{"compound": "orthorhombic SnGeSeTe", "space_group": "Pmc21", "system": "free-standing 2D crystal, 3 layers thick", "method": "PBEsol", "calculated Eg^dir [eV]": 0.748}